α-cristobalite SiO₂(101) surface with 4.9 single silanol groups per nm², band of the skeletal bend at C bonded to three C and Ru (the 3rd highest in wavenumber of 4 such; 2 modes per cell) at the reacting site after the step O-H* + Ru(EtCp)(dmpd) → O-Ru(dmpd)* + EtCpH (dmpd = 2,4-dimethylpentadienyl), 1.6 nm² supercell
functional: r2SCAN+rVV10
remark: not checked against measurements; the product may have lower forms
infrared intensity (per cell, field normal to the surface): 10 km/mol